| compound | case | theory | remark | C_Q (e²qQ/h) of ¹⁷O [MHz] | asymmetry parameter η of the electric field gradient tensor |
|---|---|---|---|---|---|
| amorphous In-Ga-Zn oxide (In:Ga:Zn = 2:1:1) | O atom (bonded to 1 In and 4 Zn; to 1 In and 3 Zn without the defect; 3.06 Å from the defect) at an O vacancy holding one H (charge -1; as H on metal; the missing O was bonded to 3 In and 1 Zn; nearest metals In at 2.0 Å, In at 2.1 Å, Zn at 2.3 Å, In at 2.5 Å and Zn at 3.3 Å) | DFT-r2SCAN | such values missed their lab check; a learned potential made the glass; it may ionize in a larger cell; metals trap two of the electrons, and in HSE06 such forms are almost never as stable as charge +1; includes a lasting rearrangement of the glass | 1.80 | 0.22 |